Calculated properties

According to DFT-r2SCAN, BeAl2SnN4 (Pmc21) has an atomic volume of 10.7 Å3/atom.
According to DFT-HSE06, Ba4Ga2O7 (P21/c) has a theoretical minimum vertical gap between the valence and conduction bands of 5.07 eV.
According to DFT-r2SCAN, orthorhombic Fe<sub>14</sub>CoAl (Cmmm) has a volumetric mass density of 7.65 g/cc, a signed distance to the hull of all other phases (positive above) of 11 meV/atom, a crystal binding energy relative to isolated atoms of 4.68 eV atom⁻¹ and a DOS(E<sub>F</sub>) of 0.48 per eV per atom.
At the DFT-r2SCAN level, a monoclinic Os<sub>2</sub>GaAl<sub>3</sub>(110) slab (C2) (remark: may be polar) shows a surface formation energy of 2.16 J/m2.
At the r2SCAN, against HSE06's band edges level, interstitial H in BeAl2GeAs4 (I-42m) shows a donor level below the CBM of 0.55 eV, an acceptor level above the VBM of 0.93 eV, a deepest defect transition level, from the nearer of the VBM and CBM of 0.55 eV and a defect formation energy of the +1 hydrogen interstitial at the valence band edge with respect to gaseous H<sub>2</sub> of 1.11 eV.
At the DFT-r2SCAN level, CaAl2Si2-type BaMg<sub>2</sub>As<sub>2</sub> shows a ΔH<sub>f</sub> of -1.15 eV atom⁻¹.
According to r2SCAN+rVV10, orthorhombic K<sub>2</sub>PdSe<sub>2</sub> (Immm) has a magnetization M of 0.00 μ_B/atom.
At the HSE06, as a correction to r2SCAN+rVV10 level, a tetragonal lithium aluminum telluride(101) slab (I-42d) (against: water) (remark: from the mean of two faces 0.9 eV apart; about 0.3 eV more on a face of like energy) shows an ionization energy (HSE06) of 5.85 eV and an electron affinity (EA) from the HSE06 hybrid functional of 2.77 eV.
According to DFT-r2SCAN, a trigonal barium metaniobate(10-11) slab (P-3) has a surface formation energy of 0.64 J/m2.
According to DFT-r2SCAN, Na14Tl (P42/mnm) has an atomic volume of 35.5 Å3/atom.
According to DFT-PBEsol, a tetragonal Ni<sub>2</sub>CuSi(114) slab (I4/mmm) (no spin) has a surface formation energy of 2.05 J/m2.
At the DFT-r2SCAN level, the (100) surface of YCr4C4 (I4/m) (remark: on (100), N next to Y, H to C and Y) shows a r2SCAN activation energy for dissociation of adsorbed NH<sub>3</sub> of 0.57 eV and an E<sub>TS</sub>(NH<sub>3</sub> dissociation, r²SCAN) of -0.54 eV.
According to DFT-r2SCAN, hexagonal Ti<sub>2</sub>PSe<sub>2</sub> (P6<sub>3</sub>/mmc) has a bulk modulus B of 41 GPa.
At the DFT-r2SCAN level, triclinic Nb<sub>49</sub>Ge<sub>15</sub> (P1) (no spin) shows an atomic volume of 17.6 Å3/atom.
According to r2SCAN, Reuss's bound at 300 K, monoclinic zinc pyroarsenate (C2/c) has a r2SCAN Reuss-averaged bulk modulus at 300 K of 81.4 GPa.
At the r2SCAN, with faces that a learned potential relaxed and DFT didn't level, Y3Ni2C4I (Amm2) shows a formation energy of a 5 nm nanoparticle from MLIP-relaxed slabs (no DFT relaxation) of -0.408 eV atom⁻¹.
According to learned potential, on a structure that it relaxed and DFT didn't, a tetragonal ScNiBC(001) slab (P4/nmm) has a MLIP adsorption energy of H (MLIP-relaxed structure, no DFT relaxation) of -0.52 eV, a CO adsorption energy from a machine learning potential (structure relaxed with that potential, not DFT) of -1.01 eV and an E<sub>ads</sub>(H) − E<sub>ads</sub>(CO) (ML potential energies and geometry, not DFT-relaxed) of 0.49 eV.
According to a hydrogen-like model (on r2SCAN's band mass), substitutional Cd on the In site (Cd<sub>In</sub>) in monoclinic Li<sub>5</sub>Ag<sub>4</sub>AuSc<sub>6</sub>In<sub>4</sub>O<sub>20</sub> (C2/m) (remark: a hydrogen-like estimate) has an acceptor transition level of the dopant relative to the valence-band maximum of 0.11 eV and a deepest defect transition level, from the nearer of the VBM and CBM of 0.11 eV.
According to r2SCANh, monoclinic TlTaF<sub>6</sub> (P2/c) has a theoretical minimum vertical gap between the valence and conduction bands of 6.29 eV, a volumetric mass density of 6.13 g/cc and a signed distance to the hull of all other phases (positive above) of -47 meV/atom.
According to r2SCAN+rVV10, cubic Sm<sub>3</sub>Cu<sub>3</sub>Sb<sub>4</sub> (I-43d) (remark: 4f moments left out) has a magnetization M of 0.00 μ_B/atom.
According to DFT-r2SCAN, FeB-type TiSi (Pnma) has an atomic volume of 14.7 Å3/atom.
At the r2SCAN+rVV10 level, rhombohedral NaLiSiB<sub>3</sub> (R-3m) shows a volumetric mass density of 1.82 g/cc, a signed distance to the hull of all other phases (positive above) of 27 meV/atom and a crystal binding energy relative to isolated atoms of 4.57 eV atom⁻¹.
According to DD-r2SCANH with spin-orbit coupling, tetragonal ZnBe<sub>3</sub>Te<sub>4</sub> (I-42m) has a theoretical band gap of 2.74 eV.
According to G0W0 from r2SCAN, orthorhombic SbO(AsO<sub>4</sub>) (P2<sub>1</sub>2<sub>1</sub>2<sub>1</sub>) has a theoretical G0W0 band gap of 5.04 eV.